Computed values

With PBE0-D3(BJ)/SMD//B3LYP-D4, we obtain for the aqueous oxidation of the Ge-H bond of GeH(GeH3)2-H (a cluster model of germanium) by HO2⁻ (3 further explicit waters, etchant at 1 mol/L, one-step oxidation) (remark: this method missed its lab check) a G(reactant complex) − G(separated reactants) at 25 °C of 19.5 kJ mol⁻¹, a G(TS) − G(separated reactants) at 25 °C for forming Ge-O and H-O while breaking Ge-H and O-O of 108.7 kJ mol⁻¹ and a G(product complex) − G(separated reactants) at 25 °C of -333.9 kJ mol⁻¹. Calculations on HF2⁻ attack on a Ge(SiH3)F2-SiH3 cluster representing SiGe with Ge–Si bond rupture in aqueous medium (associative pathway, 3 additional explicit waters, etchant concentration 1 mol/L) with r2SCAN-D4/SMD//B3LYP-D4 (remark: this method missed its lab check) yield a G(reactant complex) − G(separated reactants) at 25 °C of 13.5 kJ mol⁻¹, a Gibbs free energy of the first transition state (Ge-O bond formation and 2 H transfers) relative to the separated reactants at 25 °C of 45.1 kJ mol⁻¹, a ΔG(INT1, adduct) at 25 °C relative to separated reactants of 26.5 kJ mol⁻¹, a Gibbs energy of the second transition state relative to the separated reactants (Ge-F forms, Ge-O breaks and H transfer, 25 °C) of 57.8 kJ/mol, a free energy of intermediate 2 (an adduct) with respect to the isolated reactants at 25 °C of 3.9 kJ mol⁻¹ and a free energy of the third transition state (Ge–F bond forming, hydrogen transfer) with respect to the isolated reactants at 25 °C of 64.5 kJ mol⁻¹. With ωB97M-V/SMD//B3LYP-D4, we obtain for the aqueous cleavage of the Ge-Ge bond of Ge(GeH3)2(OH)-GeH3 (a cluster model of germanium) by F⁻ (3 further explicit waters, etchant at 1 mol/L, direct path with no adduct) (remark: this method missed its lab check) a G(reactant complex) − G(separated reactants) at 25 °C of 27.3 kJ mol⁻¹, a Gibbs free energy change from the separated reactants to the bond-cleaved intermediate bearing a new group on the central atom at 25 °C of 107.6 kJ mol⁻¹, a Gibbs free energy of the second transition state (H transfer) relative to the separated reactants at 25 °C of 129.8 kJ mol⁻¹ and a G(product complex) − G(separated reactants) at 25 °C of 56.1 kJ mol⁻¹. Calculations on low-k OSG hydrolysis in water with HF assisting (cluster Si(OSiH3)2(CH3)-OSiH3, Si-O bond broken) (3 extra explicit H2O, [etchant] = 1 M, direct route, no adduct) with r2SCAN-D4/SMD//B3LYP-D4 (remark: this method missed its lab check) yield a G(reactant complex) − G(separated reactants) at 25 °C of 30.6 kJ mol⁻¹, a free-energy barrier from the separated reactants for forming one Si–O bond and cleaving another Si–O bond with 5 hydrogen transfers at 25 °C of 93.8 kJ mol⁻¹ and a G(product complex) − G(separated reactants) at 25 °C of 31.8 kJ mol⁻¹. With ωB97M-V/SMD//B3LYP-D4, we obtain for the reaction of In(OH)2(H2O)–NHIn(OH)2(H2O) (model compound for InN) with HF and the H3O⁺ ion that cleaves the In–N linkage in water (1 M pre-complexed etchant, +3 explicit H2O, new metal-ligand bond forms first) (remark: this method missed its lab check; includes the metal's uptake of water; the metal may hold too few waters; forms with a further bridge, which can be much lower, were left out) a G(reactant complex) − G(separated reactants) at 25 °C of -116.4 kJ mol⁻¹, a ΔG‡(TS1) vs. separated reactants (In–F formation, 25 °C) of -93.0 kJ mol⁻¹, an intermediate free energy referenced to the free reactants (bond not yet broken, entering group other than water bonded to the metal, 25 °C) of -128.9 kJ mol⁻¹, a free-energy change from the separated reactants to the second transition state (In–N bond scission accompanied by hydrogen transfer) at 25 °C of -59.2 kJ mol⁻¹ and a G(product complex) − G(separated reactants) at 25 °C of -114.8 kJ mol⁻¹. With ωB97M-V/C-PCM//B3LYP-D4, we obtain for the aqueous cleavage of the Si-O bond of Si(OH)3-OTi(OH)3 (a cluster model of a silicate of Ti) by water (helped by H3PO4) (3 further explicit waters, etchant at 1 mol/L, associative path) (remark: this method missed its lab check; includes the metal's uptake of water; the metal may hold too few waters; forms with a further bridge, which can be much lower, were left out) a G(reactant complex) − G(separated reactants) at 25 °C of 13.6 kJ mol⁻¹, a ΔG(INT1, adduct) at 25 °C relative to separated reactants of 61.2 kJ mol⁻¹, a Gibbs free energy of the second transition state (H transfer) relative to the separated reactants at 25 °C of 101.4 kJ mol⁻¹, a free energy of intermediate 2 (an adduct) with respect to the isolated reactants at 25 °C of 94.4 kJ mol⁻¹, a Gibbs energy ΔG at 25 °C of transition state 3 (silicon–oxygen bond cleavage accompanied by hydrogen transfer) referenced to infinitely separated reactants of 95.1 kJ mol⁻¹ and a G(product complex) − G(separated reactants) at 25 °C of 46.2 kJ mol⁻¹. With LC-ωPBE-D3(BJ)/SMD//B3LYP-D4, we obtain for the reaction of the SiO2 model cluster Si(OH)3-OSiH3 with HF2⁻ and NH4⁺ in water that breaks the Si–O bond (associative route in 1 M pre-associated etchant with 3 extra explicit solvent waters) (remark: this method missed its lab check) a G(reactant complex) − G(separated reactants) at 25 °C of 13.9 kJ mol⁻¹, a ΔG‡(TS1) vs. separated reactants (Si–F formation, 25 °C) of 53.8 kJ mol⁻¹, a ΔG(INT1, adduct) at 25 °C relative to separated reactants of 36.2 kJ mol⁻¹, a free energy of intermediate 2 (an adduct) with respect to the isolated reactants at 25 °C of 38.9 kJ mol⁻¹, a Gibbs energy ΔG of the Si–O bond-breaking transition state TS3 at 25 °C referenced to infinitely separated reactants of 47.8 kJ mol⁻¹ and a G(product complex) − G(separated reactants) at 25 °C of 15.9 kJ mol⁻¹. With ωB97M-V/C-PCM//B3LYP-D4, we obtain for the aqueous oxidation of the Si-Si bond of SiH(SiH3)2-SiH3 (a cluster model of silicon) by Cl2 (3 further explicit waters, etchant at 1 mol/L, one-step oxidation) (remark: this method missed its lab check) a G(reactant complex) − G(separated reactants) at 25 °C of 37.1 kJ mol⁻¹, a Gibbs energy of the transition state relative to the separated reactants (Si-Cl forms, Si-O forms, Si-Si breaks, Cl-Cl breaks and H transfer, 25 °C) of 104.4 kJ/mol and a G(product complex) − G(separated reactants) at 25 °C of -340.5 kJ mol⁻¹. Calculations on the H3PO4-assisted aqueous reaction of H2O with the ring cluster Si(OH)2NH(SiH2NH) (a model of silicon nitride) that breaks the Si–N bond of Si(OH)2-NH (associative pathway, 3 additional explicit waters, etchant concentration 1 mol/L) with PBE0-D3(BJ)/SMD//B3LYP-D4 (remark: this method missed its lab check) yield a G(reactant complex) − G(separated reactants) at 25 °C of -4.9 kJ mol⁻¹, a ΔG‡(TS1) vs. separated reactants (Si–O formation, 25 °C) of 10.8 kJ mol⁻¹, a ΔG(INT1, adduct) at 25 °C relative to separated reactants of -30.2 kJ mol⁻¹, a free energy of intermediate 2 (an adduct) with respect to the isolated reactants at 25 °C of -23.4 kJ mol⁻¹, a G(TS2) − ΣG(isolated reactants) for Si–N bond breaking with 2 H transfers at 25 °C of -25.2 kJ mol⁻¹ and a G(product complex) − G(separated reactants) at 25 °C of -107.4 kJ mol⁻¹. With r2SCAN-D4/SMD//B3LYP-D4, we obtain for the aqueous cleavage of the Ti-N bond of Ti(OOH)(OH)2-NHTi(OH)3 (a cluster model of titanium nitride in peroxide) by H3PO4 (explicit solvation by 3 further H2O, 1 mol dm⁻³ etchant, mechanism in which the metal first coordinates the new ligand) (remark: this method missed its lab check; includes the metal's uptake of water; the metal may hold too few waters; forms with a further bridge, which can be much lower, were left out) a G(reactant complex) − G(separated reactants) at 25 °C of -18.0 kJ mol⁻¹, a ΔG‡(TS1) vs. separated reactants (Ti–O formation, 25 °C) of 24.9 kJ mol⁻¹, a free energy of intermediate 1 (bond not yet cleaved, new ligand other than water bound to the metal) at 25 °C with respect to the separated reactants of 11.1 kJ mol⁻¹, a Gibbs free energy of the second intermediate (bond intact, new non-water ligand on the metal) relative to the separated reactants at 25 °C of -42.7 kJ mol⁻¹, a Gibbs energy ΔG of the Ti–N bond-breaking transition state TS3 at 25 °C referenced to infinitely separated reactants of -12.1 kJ mol⁻¹ and a G(product complex) − G(separated reactants) at 25 °C of -94.2 kJ mol⁻¹. With r2SCAN-D4/SMD//B3LYP-D4, we obtain for the aqueous cleavage of the Si-O bond of Si(OSiH3)(OH)F-OSiH3 (a cluster model of SiO2) by HF2⁻ (3 further explicit waters, etchant at 1 mol/L, associative path) (remark: this method missed its lab check) a G(reactant complex) − G(separated reactants) at 25 °C of 9.1 kJ mol⁻¹, a Gibbs free energy of the first transition state (Si-F bond formation and 2 H transfers) relative to the separated reactants at 25 °C of 24.7 kJ mol⁻¹, a free energy of the adduct intermediate relative to the isolated reactants at 25 °C of 4.0 kJ mol⁻¹, a free-energy change from the separated reactants to the second transition state (Si–O bond scission accompanied by hydrogen transfer) at 25 °C of 37.1 kJ mol⁻¹ and a G(product complex) − G(separated reactants) at 25 °C of -6.2 kJ mol⁻¹. Calculations on the reaction of Si(NH2)3–N(CH3)SiH3 (model compound for SiCN) with HF and the H3O⁺ ion that cleaves the Si–N linkage in water (associative route in 1 M pre-associated etchant with 3 extra explicit solvent waters) with PBE0-D3(BJ)/SMD//B3LYP-D4 (remark: this method missed its lab check) yield a G(reactant complex) − G(separated reactants) at 25 °C of -48.6 kJ mol⁻¹, a ΔG‡(TS1) vs. separated reactants (Si–F formation, 25 °C) of -20.9 kJ mol⁻¹, a ΔG(INT1, adduct) at 25 °C relative to separated reactants of -102.0 kJ mol⁻¹, a Gibbs energy at 25 °C of the second transition state, where the silicon–oxygen bond forms, referenced to infinitely separated reactants of -66.9 kJ mol⁻¹, a free energy of intermediate 2 (an adduct) with respect to the isolated reactants at 25 °C of -80.8 kJ mol⁻¹ and a ΔG(separated reactants → TS3) at 25 °C with 2 H transfers in TS3 of -74.3 kJ mol⁻¹. With PBE0-D3(BJ)/SMD//B3LYP-D4, we obtain for the aqueous cleavage of the Ta-O bond of TaO(OH)2-OTaO(OH)2 (a cluster model of Ta2O5) by oxalic acid (3 further explicit waters, etchant at 1 mol/L) (remark: this method missed its lab check; includes the metal's uptake of water; the metal may hold too few waters; forms with a further bridge, which can be much lower, were left out) a G(reactant complex) − G(separated reactants) at 25 °C of -58.2 kJ mol⁻¹ and a G(product complex) − G(separated reactants) at 25 °C of -79.2 kJ mol⁻¹. With ωB97M-V/SMD//B3LYP-D4, we obtain for the wet-chemical oxidation of SiGe by aqueous peracetic acid as modeled at the Ge-H bond of the GeH(SiH3)(OH)-H cluster (etchant conc. 1 M, single-step oxidation, 3 added explicit H₂O) (remark: this method missed its lab check) a G(reactant complex) − G(separated reactants) at 25 °C of 21.5 kJ mol⁻¹ and a G(product complex) − G(separated reactants) at 25 °C of -367.1 kJ mol⁻¹. With DLPNO-CCSD(T)/CBS//B3LYP-D4 plus ωB97M-V/SMD solvation, we obtain for acid hydrolysis of the Si–O bond in the SiO2 cluster model Si(OH)2F-OSiH3 by aqueous H3O⁺ (no further explicit waters, etchant at 1 mol/L, associative path) (remark: this method missed its lab check; with so few waters the separated reactants lie too high, so the etchant seems too reactive) a G(reactant complex) − G(separated reactants) at 25 °C of 9.3 kJ mol⁻¹, a G(TS1) − G(separated reactants) for Si–O bond formation with H transfer at 25 °C of 86.7 kJ mol⁻¹, a free energy of the adduct intermediate relative to the isolated reactants at 25 °C of 57.9 kJ mol⁻¹, a free energy of the second transition state (Si–O bond breaking) relative to the isolated reactants at 25 °C of 87.0 kJ mol⁻¹ and a G(product complex) − G(separated reactants) at 25 °C of 45.6 kJ mol⁻¹. With ωB97M-V/C-PCM//B3LYP-D4, we obtain for OH⁻ attack on a Si(OH)2F-OSiH3 cluster representing SiO2 with Si–O bond rupture in aqueous medium (no further explicit waters, etchant at 1 mol/L, associative path) (remark: this method missed its lab check; with so few waters the separated reactants lie too high, so the etchant seems too reactive) a G(reactant complex) − G(separated reactants) at 25 °C of -87.6 kJ mol⁻¹, a G(TS1) − G(separated reactants) for Si–O bond formation with H transfer at 25 °C of -38.6 kJ mol⁻¹, a free energy of the adduct intermediate relative to the isolated reactants at 25 °C of -107.5 kJ mol⁻¹, a free energy of the second transition state (Si–O bond breaking) relative to the isolated reactants at 25 °C of -65.5 kJ mol⁻¹ and a G(product complex) − G(separated reactants) at 25 °C of -82.7 kJ mol⁻¹.